Calculations on a (110)-oriented surface of TiHfN$_2$ (P4/mmm, no. 123) (6.6 Å film) with LDA (remark: doubtful: it includes the strain energy of another functional's geometry) yield a specific surface energy of 1.8 J m-2.

Calculations on Rh$_2$Ru$_5$ (C2/m, no. 12) with PBEsol yield a ΔH$_f$ of 0.1 eV per atom.

Calculations on CuY (Pm$\bar{3}$m, no. 221) with r2SCAN yield a cell volume per atom of 21 Å3/atom.

With PBE+D3, we obtain for a neutral copper interstitial (Cu$_\text{i}$) in Al$_4$Se$_3$S (P3m1, no. 156) (32-atom cell, from the pure elements) (remark: doubtful: it includes the strain energy of another functional's geometry) a ΔE$_f$ of 1.2 eV.

With PBE+D3(BJ), we obtain for a (010)-oriented surface of Al$_3$GaAs$_3$Sb (Cm, no. 8) (4.1 Å film) an electron affinity (EA) of 3.5 eV.

Calculations on the (11-20) surface of HgZnSe2 (P3m1) (6.2 Å film) with PBEsol yield a VBM depth below vacuum of 5.7 eV.

Calculations on MoTaS$_4$ (P$\bar{6}$m2, no. 187) with r2SCAN yield an electronic density of states near the Fermi level (within about 0.4 eV) of 0.321 states/eV per atom.

With PBEsol, we obtain for the (100) surface of Al5P4As (Imm2) (3.9 Å film) a calculated energy band gap of 2.1 eV.